Computed values

When AgSbS2 (silver antimony sulfide) in #166 is calculated with r2SCAN+rVV10, the ΔHf is -0.21 eV atom⁻¹. In experiments on AgSbS2 (phase not stated), the formation enthalpy is -103 kJ/mol (298 K, EMF).
When BaCrTe2 in #59 is calculated with r2SCAN+rVV10, the ΔHf is -1.18 eV atom⁻¹.